formula, case, method, remark, result
amorphous oxide with a metal composition of In:Ga:Zn = 3:1:2, "O atom (bonded to 2 In and 1 Ga; 2.78 Å from the defect) at an O vacancy with one H 2.0 Å away (charge -1; as H on metal; the missing O was bonded to 3 In; the metals nearest to the vacant site are In at 1.7 Å, In at 1.7 Å, In at 2.2 Å, Ga at 3.6 Å and Ga at 3.6 Å)", HSE06 on r2SCAN geometries, "such values missed their lab check; a learned potential made the glass; metals trap two of the electrons, and in HSE06 such forms are almost never as stable as charge +1", C_Q (e²qQ/h) of ¹⁷O 4.86 MHz
amorphous In-Ga-Zn oxide (In:Ga:Zn = 2:1:3), "O atom (bonded to 1 In, 1 Ga and 2 Zn; 3.61 Å from the defect) at interstitial H (charge -1; as H on metal; nearest metals In at 1.8 Å, Zn at 2.4 Å, Zn at 2.5 Å, In at 2.8 Å and Zn at 3.0 Å)", LAK on r2SCAN geometries, such values missed their lab check; a learned potential made the glass; usually not the lowest form at this charge, C_Q (e²qQ/h) of ¹⁷O -2.67 MHz
amorphous oxide with a metal composition of In:Ga:Zn = 3:2:1, "O atom (bonded to 2 In and 2 Ga; 2.74 Å from the defect) at an O vacancy holding two H (charge 0; as two H on metals; the missing O was bonded to 1 In, 1 Ga and 1 Zn; nearest metals Ga at 1.8 Å, Zn at 1.9 Å, In at 2.2 Å, Ga at 3.2 Å and Ga at 3.5 Å)", HSE06 on r2SCAN geometries, such values missed their lab check; a learned potential made the glass, C_Q (e²qQ/h) of ¹⁷O 2.48 MHz
low-density a-InGaZnO4 model with ρ = 5.24 g·cm⁻³, "O atom (bonded to 2 In and 1 Ga; 3.58 Å from the defect) at interstitial H (charge +1; as a hydroxyl; nearest metals Ga at 2.4 Å, In at 2.6 Å, Zn at 2.7 Å, Ga at 2.9 Å and Zn at 3.4 Å)", LAK on r2SCAN geometries, such values missed their lab check; a learned potential made the glass, C_Q (e²qQ/h) of ¹⁷O 5.07 MHz
amorphous GaZnO_x (Ga/Zn = 5/1), "O atom (bonded to 3 Ga; 2.62 Å from the defect) at an O vacancy with one H 2.0 Å away (charge -1; as H on metal; the missing O was bonded to 3 Ga; the metals nearest to the vacant site are Ga at 1.2 Å, Ga at 1.5 Å, Ga at 2.9 Å, Ga at 3.3 Å and Ga at 3.5 Å)", r2SCAN, such values missed their lab check; a learned potential made the glass; metals trap two of the electrons; includes a lasting rearrangement of the glass, C_Q (e²qQ/h) of ¹⁷O 5.20 MHz; η (EFG) 0.47
amorphous oxide with a metal composition of In:Ga:Zn = 1:3:2, "O atom (bonded to 1 Ga and 3 Zn; 3.06 Å from the defect) at interstitial H (charge -1; as a hydroxyl; nearest metals Ga at 2.3 Å, Zn at 2.4 Å, Zn at 2.7 Å, In at 2.8 Å and Ga at 2.8 Å)", r2SCAN, "such values missed their lab check; a learned potential made the glass; metals trap two of the electrons, and in HSE06 such forms are almost never as stable as charge +1; includes a lasting rearrangement of the glass", C_Q (e²qQ/h) of ¹⁷O 2.21 MHz; η (EFG) 0.77
amorphous In-Zn oxide (In:Zn = 2:1), "O atom (bonded to 3 In; to 4 In without the defect; 2.43 Å from the defect) at an O vacancy holding one H (charge +1; as H on metal; the missing O was bonded to 4 In; nearest metals In at 2.1 Å, In at 2.2 Å, In at 2.4 Å, In at 2.8 Å and Zn at 3.7 Å)", HSE06 on r2SCAN geometries, such values missed their lab check; a learned potential made the glass; the structure isn't a minimum in HSE06, C_Q (e²qQ/h) of ¹⁷O 5.46 MHz
amorphous In2O3, "O atom (bonded to 3 In; 1.83 Å from the defect) at interstitial H (charge +1; as a hydroxyl; nearest metals In at 2.5 Å, In at 2.6 Å, In at 2.7 Å, In at 2.8 Å and In at 3.0 Å)", LAK on r2SCAN geometries, such values missed their lab check; a learned potential made the glass, C_Q (e²qQ/h) of ¹⁷O 3.34 MHz
amorphous GaZnO_x (Ga/Zn = 1/2), "O atom (bonded to 1 Ga and 2 Zn at 1.84 to 2.03 Å), melt-quench model no. 6, without defects", r2SCAN, such values missed their lab check; a learned potential made the glass, C_Q (e²qQ/h) of ¹⁷O 3.97 MHz; η (EFG) 0.70
amorphous oxide with a metal composition of In:Ga:Zn = 1:4:1, "O atom (bonded to 1 In, 1 Ga and 2 Zn; 2.88 Å from the defect) at an O vacancy holding one H (charge +1; as H on metal; the missing O was bonded to 1 In, 1 Ga and 1 Zn; nearest metals Ga at 2.1 Å, Zn at 2.1 Å, In at 2.7 Å, Ga at 2.7 Å and Zn at 3.1 Å)", LAK on r2SCAN geometries, such values missed their lab check; a learned potential made the glass, C_Q (e²qQ/h) of ¹⁷O 1.55 MHz
amorphous Ga-Zn oxide (Ga:Zn = 2:1), "O atom (bonded to 3 Ga; 2.93 Å from the defect) at interstitial H (charge +1; as a hydroxyl; nearest metals Ga at 2.3 Å, Ga at 2.6 Å, Ga at 2.7 Å, Ga at 3.1 Å and Ga at 3.3 Å)", HSE06 on r2SCAN geometries, such values missed their lab check; a learned potential made the glass; includes a lasting rearrangement of the glass, C_Q (e²qQ/h) of ¹⁷O 5.83 MHz
amorphous InZnO_x (In/Zn = 1/1), "O atom (bonded to 1 In and 3 Zn; 2.70 Å from the defect) at an O vacancy holding one H (charge +1; as H on metal; the missing O was bonded to 1 In and 3 Zn; nearest metals Zn at 2.0 Å, In at 2.2 Å, Zn at 2.3 Å, In at 3.0 Å and Zn at 3.1 Å)", HSE06 on r2SCAN geometries, "such values missed their lab check; a learned potential made the glass; includes a lasting rearrangement of the glass; the sign means little, as η is near 1", C_Q (e²qQ/h) of ¹⁷O -2.62 MHz
amorphous InGaO_x (In/Ga = 1/5), "O atom (bonded to 3 Ga; 1.71 Å from the defect) at interstitial H (charge +1; as a hydroxyl; nearest metals Ga at 2.2 Å, Ga at 2.5 Å, In at 2.6 Å, Ga at 2.8 Å and Ga at 3.0 Å)", r2SCAN, such values missed their lab check; a learned potential made the glass, C_Q (e²qQ/h) of ¹⁷O 4.49 MHz; η (EFG) 0.37
amorphous InZnO_x (In/Zn = 1/2), "O atom (neighbours Zn at 1.89 Å (which has 3 O), Zn at 1.96 Å (4 O), Zn at 2.00 Å (4 O), Zn at 2.05 Å (4 O); 3.11 Å from the defect) at an O vacancy (charge 0; the missing O was bonded to 2 In and 2 Zn; nearest metals In at 1.5 Å, Zn at 1.9 Å, Zn at 2.4 Å, In at 2.5 Å and Zn at 2.9 Å)", LAK on r2SCAN geometries, such values missed their lab check; a learned potential made the glass; includes a lasting rearrangement of the glass, C_Q (e²qQ/h) of ¹⁷O 2.14 MHz; η (EFG) 0.44
amorphous In-Ga-Zn oxide (In:Ga:Zn = 2:3:1), "O atom (bonded to 1 In, 1 Ga and 1 Zn; 3.51 Å from the defect) at interstitial H (charge -1; as a hydroxyl; nearest metals Zn at 2.3 Å, Ga at 2.5 Å, In at 2.7 Å, In at 3.0 Å and Ga at 3.1 Å)", r2SCAN, "such values missed their lab check; a learned potential made the glass; it may ionize in a larger cell; metals trap two of the electrons, and in HSE06 such forms are almost never as stable as charge +1; includes a lasting rearrangement of the glass", C_Q (e²qQ/h) of ¹⁷O 3.87 MHz; η (EFG) 0.74
amorphous In-Ga-Zn oxide (In:Ga:Zn = 10:1:1), "O atom (bonded to 4 In; 3.35 Å from the defect) at an O vacancy (charge +2; the missing O was bonded to 4 In; nearest metals In at 2.1 Å, In at 2.2 Å, In at 2.5 Å, In at 2.7 Å and In at 3.0 Å)", LAK on r2SCAN geometries, such values missed their lab check; a learned potential made the glass; includes a lasting rearrangement of the glass, C_Q (e²qQ/h) of ¹⁷O 1.95 MHz
amorphous oxide with a metal composition of In:Ga:Zn = 1:2:1, "O atom (bonded to 1 Ga and 2 Zn; 2.92 Å from the defect) at an O vacancy with one H 3.5 Å away (charge -1; as H on metal; the missing O was bonded to 1 In and 2 Ga; the metals nearest to the vacant site are In at 1.5 Å, Ga at 1.7 Å, In at 2.6 Å, Ga at 2.9 Å and Ga at 3.2 Å)", HSE06 on r2SCAN geometries, "such values missed their lab check; a learned potential made the glass; metals trap two of the electrons, and in HSE06 such forms are almost never as stable as charge +1; the sign means little, as η is near 1", C_Q (e²qQ/h) of ¹⁷O -4.25 MHz
amorphous oxide with a metal composition of In:Ga:Zn = 4:1:1, "O atom (bonded to 2 In and 1 Ga at 1.85 to 2.17 Å), melt-quench model no. 7, without defects", r2SCAN, such values missed their lab check; a learned potential made the glass, C_Q (e²qQ/h) of ¹⁷O 5.21 MHz; η (EFG) 0.63
amorphous InGaO_x (In/Ga = 2/1), "O atom (bonded to 2 In and 1 Ga; 2.87 Å from the defect) (the higher in coupling of 2 such) at interstitial H (charge -1; as H on metal; nearest metals Ga at 1.6 Å, In at 2.1 Å, In at 2.6 Å, In at 3.2 Å and In at 3.5 Å)", HSE06 on r2SCAN geometries, such values missed their lab check; a learned potential made the glass; usually not the lowest form at this charge, C_Q (e²qQ/h) of ¹⁷O 5.46 MHz
amorphous InGaO_x (In/Ga = 1/2), "O atom (bonded to 2 In and 1 Ga; 3.09 Å from the defect) at interstitial H (charge -1; as a hydroxyl; nearest metals Ga at 2.4 Å, In at 2.8 Å, Ga at 2.9 Å, Ga at 3.1 Å and Ga at 3.4 Å)", r2SCAN, "such values missed their lab check; a learned potential made the glass; metals trap two of the electrons, and in HSE06 such forms are almost never as stable as charge +1", C_Q (e²qQ/h) of ¹⁷O 6.21 MHz; η (EFG) 0.35
amorphous InGaO_x (In/Ga = 3/1), "O atom (bonded to 2 In and 1 Ga; 3.74 Å from the defect) at an O vacancy holding one H (charge +1; as H on metal; the missing O was bonded to 2 In and 2 Ga; nearest metals Ga at 1.9 Å, In at 2.3 Å, Ga at 2.4 Å, In at 2.5 Å and Ga at 3.4 Å)", r2SCAN, such values missed their lab check; a learned potential made the glass; the structure isn't a minimum in HSE06; includes a lasting rearrangement of the glass, C_Q (e²qQ/h) of ¹⁷O 5.45 MHz; η (EFG) 0.16
amorphous GaZnO_x (Ga/Zn = 1/5), "O atom (bonded to 1 Ga and 2 Zn; 3.53 Å from the defect) at an O vacancy holding one H (charge +1; as H on metal; the missing O was bonded to 2 Ga and 1 Zn; nearest metals Ga at 1.9 Å, Ga at 2.0 Å, Zn at 2.6 Å, Zn at 3.0 Å and Zn at 3.4 Å)", r2SCAN, such values missed their lab check; a learned potential made the glass, C_Q (e²qQ/h) of ¹⁷O 5.61 MHz; η (EFG) 0.32
amorphous GaZnO_x (Ga/Zn = 1/1), "O atom (bonded to 1 Ga and 2 Zn; 3.46 Å from the defect) at an O vacancy (charge 0; the missing O was bonded to 1 Ga and 3 Zn; nearest metals Zn at 1.4 Å, Zn at 1.8 Å, Zn at 2.1 Å, Ga at 2.2 Å and Ga at 3.5 Å)", HSE06 on r2SCAN geometries, such values missed their lab check; a learned potential made the glass, C_Q (e²qQ/h) of ¹⁷O 4.51 MHz
amorphous InGaO_x (In/Ga = 1/1), "O atom (bonded to 2 In and 1 Ga; 3.31 Å from the defect) at an O vacancy holding one H (charge +1; as H on metal; the missing O was bonded to 1 In and 2 Ga; nearest metals Ga at 1.9 Å, In at 2.2 Å, Ga at 2.4 Å, Ga at 2.9 Å and Ga at 3.5 Å)", HSE06 on r2SCAN geometries, such values missed their lab check; a learned potential made the glass, C_Q (e²qQ/h) of ¹⁷O 4.92 MHz
amorphous oxide with a metal composition of In:Ga:Zn = 2:1:2, "O atom (bonded to 2 In and 1 Ga; 3.30 Å from the defect) at an O vacancy with one H 2.3 Å away (charge -1; as H on metal; the missing O was bonded to 2 In and 1 Zn; the metals nearest to the vacant site are In at 1.6 Å, In at 1.8 Å, Zn at 2.3 Å, Zn at 2.8 Å and Zn at 3.3 Å)", HSE06 on r2SCAN geometries, "such values missed their lab check; a learned potential made the glass; metals trap two of the electrons, and in HSE06 such forms are almost never as stable as charge +1", C_Q (e²qQ/h) of ¹⁷O 5.69 MHz
amorphous Ga2O3, "O atom (bonded to 3 Ga at 1.84 to 1.87 Å), defect-free, quenched sample 6", r2SCAN, such values missed their lab check; a learned potential made the glass, C_Q (e²qQ/h) of ¹⁷O 5.02 MHz; η (EFG) 0.23
amorphous oxide with a metal composition of In:Ga:Zn = 5:1:6, "O atom (bonded to 3 In and 1 Ga; 2.99 Å from the defect) at interstitial H (charge -1; as a hydroxyl; nearest metals Zn at 2.6 Å, In at 2.7 Å, Ga at 2.8 Å, In at 2.9 Å and In at 2.9 Å)", HSE06 on r2SCAN geometries, "such values missed their lab check; a learned potential made the glass; it may ionize in a larger cell; metals trap two of the electrons, and in HSE06 such forms are almost never as stable as charge +1", C_Q (e²qQ/h) of ¹⁷O -1.88 MHz
amorphous InZnO_x (In/Zn = 1/5), "O atom (bonded to 1 In and 2 Zn; to 1 In and 3 Zn without the defect; 3.32 Å from the defect) at interstitial H (charge -1; as a hydroxyl; nearest metals Zn at 2.0 Å, Zn at 2.3 Å, Zn at 2.5 Å, Zn at 2.5 Å and Zn at 2.8 Å)", HSE06 on r2SCAN geometries, "such values missed their lab check; a learned potential made the glass; it may ionize in a larger cell; metals trap two of the electrons, and in HSE06 such forms are almost never as stable as charge +1", C_Q (e²qQ/h) of ¹⁷O 4.18 MHz
amorphous oxide with a metal composition of In:Ga:Zn = 1:1:2, "O atom (bonded to 3 In; 3.31 Å from the defect) at an O vacancy with one H 2.4 Å away (charge -1; as H on metal; the missing O was bonded to 1 In, 1 Ga and 2 Zn; the metals nearest to the vacant site are Zn at 1.5 Å, Zn at 1.6 Å, In at 2.0 Å, Ga at 3.0 Å and Ga at 3.6 Å)", LAK on r2SCAN geometries, "such values missed their lab check; a learned potential made the glass; it may ionize in a larger cell; metals trap two of the electrons, and in HSE06 such forms are almost never as stable as charge +1; includes a lasting rearrangement of the glass", C_Q (e²qQ/h) of ¹⁷O 3.09 MHz